Calculated properties

When LiTeOF5 (P1) is calculated with r²SCAN, the E_ST(h⁺) is 1.52 eV and the depth of the hole polaron level is 3.14 eV.

When Li29Mg2O(CN2)15(NH2) (Cm) is calculated with r²SCAN, the E_ST(h⁺) is 0.85 eV and the depth of the hole polaron level is 2.12 eV.

We ran r²SCAN on AgZn2GaSe4 (I-42m) (remark: no self-trapped carrier was found) and found that its E_ST(h⁺) is 0.00 eV.

When cesium hexafluorotantalate (CsTaF6) (R-3) is calculated with r²SCAN, the E_ST(h⁺) is 2.11 eV and the depth of the hole polaron level is 4.86 eV.

We ran r²SCAN on Li2AlBS4 (I-4) and found that its E_ST(h⁺) is 0.24 eV and its depth of the hole polaron level is 1.15 eV.

When AlSbSiO6 (P4_2nm) is calculated with r²SCAN, the E_ST(h⁺) is 0.20 eV and the depth of the hole polaron level is 1.30 eV.

When LaBiAl2O6 (Cmc2_1) is calculated with r²SCAN, the E_ST(h⁺) is 0.40 eV and the depth of the hole polaron level is 1.13 eV.

We ran r²SCAN on coesite (silica) and found that its E_ST(h⁺) is 0.60 eV and its depth of the hole polaron level is 1.96 eV.

We ran r²SCAN on K2HfO3 (Pnma) and found that its E_ST(h⁺) is 0.69 eV, its depth of the hole polaron level is 2.18 eV and its STH level depth on oxygen is 2.18 eV.

We ran r²SCAN on BaCa2(O2)3 (P-1) and found that its E_ST(h⁺) is 1.18 eV and its depth of the hole polaron level is 2.80 eV.

When BeB12H10 (C2/c) is calculated with r2SCAN+rVV10, the E_ST(h⁺) is 0.20 eV and the depth of the hole polaron level is 0.43 eV.

We ran r²SCAN on β-tantalum oxynitride (P2_1/c) and found that its E_ST(h⁺) is 0.09 eV and its depth of the hole polaron level is 0.46 eV.

When Tm2Be2O5 (P-1) is calculated with r²SCAN, the E_ST(h⁺) is 1.11 eV and the depth of the hole polaron level is 2.60 eV.

When BaZn3(NH2)3ClF4 (P1) is calculated with r²SCAN, the E_ST(h⁺) is 1.31 eV and the depth of the hole polaron level is 2.69 eV.

When ordered K0.5Na0.5S2 (I-42d) is calculated with r2SCAN+rVV10, the E_ST(h⁺) is 0.40 eV and the depth of the hole polaron level is 1.18 eV.

When RbTiO(OH)3 (R-3) is calculated with r2SCAN+rVV10, the E_ST(h⁺) is 1.03 eV, the depth of the hole polaron level is 2.73 eV and the STH level depth on oxygen is 2.73 eV.

When boron nitride (BN) (Fmm2) is calculated with r2SCAN+rVV10 (remark: no self-trapped carrier was found), the E_ST(h⁺) is 0.00 eV.

When K15Ga7Al8O28(NH2)F3 (P1) is calculated with r²SCAN, the E_ST(h⁺) is 0.87 eV and the depth of the hole polaron level is 2.08 eV.

We ran r²SCAN on Ge2SiO6 (P4_2/mnm) and found that its E_ST(h⁺) is 0.10 eV and its depth of the hole polaron level is 0.94 eV.

We ran r²SCAN on Rb2PaTaO6 (Fm-3m) and found that its E_ST(h⁺) is 0.42 eV and its depth of the hole polaron level is 1.23 eV.

We ran r²SCAN on Si3O3N2 (Cmc2_1) and found that its E_ST(h⁺) is 0.40 eV and its depth of the hole polaron level is 1.39 eV.

When CaHf(BO3)2 (R-3) is calculated with r²SCAN, the E_ST(h⁺) is 0.83 eV, the depth of the hole polaron level is 2.24 eV and the STH level depth on oxygen is 2.24 eV.

We ran r²SCAN on ordered K0.5Li0.5S2 (C2/c) and found that its E_ST(h⁺) is 0.36 eV and its depth of the hole polaron level is 1.09 eV.

We ran r²SCAN on K2CN2 (C2/m) and found that its E_ST(h⁺) is 0.55 eV and its depth of the hole polaron level is 1.33 eV.

We ran r²SCAN on La3Sb5O12 (I-43m) and found that its E_ST(h⁺) is 0.82 eV and its depth of the hole polaron level is 1.80 eV.

When Al2Si2O7 (Pnma) is calculated with r²SCAN, the E_ST(h⁺) is 0.83 eV, the depth of the hole polaron level is 2.26 eV and the STH level depth on oxygen is 2.26 eV.

When Cu2MgHfO4 (Pnnm) is calculated with r²SCAN, the E_ST(h⁺) is 0.19 eV and the depth of the hole polaron level is 0.53 eV.

When Li2GaBS4 (Pc) is calculated with r²SCAN, the E_ST(h⁺) is 0.10 eV and the depth of the hole polaron level is 1.03 eV.

When YLF (LiYF4) (I4_1/a) is calculated with r²SCAN, the E_ST(h⁺) is 1.79 eV and the depth of the hole polaron level is 4.25 eV.

When NaAcS2 (R-3m) is calculated with r2SCAN+rVV10, the E_ST(h⁺) is 0.20 eV and the depth of the hole polaron level is 0.95 eV.

We ran r2SCAN+rVV10 on K2Na4(O2)3 (Pbca) and found that its E_ST(h⁺) is 0.95 eV and its depth of the hole polaron level is 2.16 eV.

We ran r²SCAN on zinc metavanadate (ZnV2O6) (C2/m) and found that its E_ST(h⁺) is 0.19 eV and its depth of the hole polaron level is 1.18 eV.